First-principles data

Crystal & Space group & System & Method & E$_{vac}$ − E$_{VBM}$ [eV] \\
\hline
ordered InP$_{0.25}$As$_{0.25}$Sb$_{0.5}$ & P3m1 & (11$\bar{2}$0) surface, film thickness 6.6 Å & hybrid DFT (HSE06) & 5.38 \\